{"formula": "chalcopyrite-type P2SiZn", "xc": "MACE-MPA-0 (machine-learned potential)", "elastic constant C44 [GPa]": 57.35, "Poisson's ratio (Hill average)": 0.295, "longitudinal speed of sound in a polycrystal [km/s]": 6.749, "transverse speed of sound in a polycrystal [km/s]": 3.637, "elastic Debye temperature [K]": 448.4, "measured": "Debye temperature 445.2 K (calorimetric, extrapolated to 0 K)"}
{"formula": "Al2Cr", "sg": "I4_1/amd", "xc": "MACE-MPA-0 (machine-learned potential)", "elastic constant C44 [GPa]": 84.11, "Poisson's ratio (Hill average)": 0.248, "longitudinal speed of sound in a polycrystal [km/s]": 6.226, "transverse speed of sound in a polycrystal [km/s]": 3.603, "elastic Debye temperature [K]": 488.7}
{"formula": "Fe5Pt", "sg": "R-3m", "xc": "PBEsol", "remark": "not the ground state", "elastic constant C44 [GPa]": 28.09, "largest spin moment on one atom [μB]": 2.882}
{"formula": "Cu2GeMgSe4", "sg": "I-42m", "xc": "PET-OMat-S (machine-learned potential)", "elastic constant C44 [GPa]": 31.82, "Poisson's ratio (Hill average)": 0.317, "longitudinal speed of sound in a polycrystal [km/s]": 4.248, "transverse speed of sound in a polycrystal [km/s]": 2.199, "elastic Debye temperature [K]": 256.7}
{"formula": "AgGaSc2", "sg": "P4/mmm", "xc": "PET-OMAD-S (machine-learned potential)", "elastic constant C44 [GPa]": 58.65, "Poisson's ratio (Hill average)": 0.320, "longitudinal speed of sound in a polycrystal [km/s]": 4.634, "transverse speed of sound in a polycrystal [km/s]": 2.385, "elastic Debye temperature [K]": 299.1}
{"formula": "LaSi4Sr", "sg": "I-4m2", "xc": "MACE-MPA-0 (machine-learned potential)", "elastic constant C44 [GPa]": 38.98, "Poisson's ratio (Hill average)": 0.283, "longitudinal speed of sound in a polycrystal [km/s]": 5.144, "transverse speed of sound in a polycrystal [km/s]": 2.829, "elastic Debye temperature [K]": 334.9}
{"formula": "Au2Ca2Zn", "sg": "P4/mbm", "xc": "PET-MAD-S 1.6 (machine-learned potential)", "elastic constant C44 [GPa]": 30.76, "Poisson's ratio (Hill average)": 0.356}
{"formula": "Y2CuAl3", "sg": "P3m1", "xc": "PET-OMat-S (machine-learned potential)", "elastic constant C44 [GPa]": 64.17, "Poisson's ratio (Hill average)": 0.215, "longitudinal speed of sound in a polycrystal [km/s]": 5.752, "transverse speed of sound in a polycrystal [km/s]": 3.466, "elastic Debye temperature [K]": 416.2}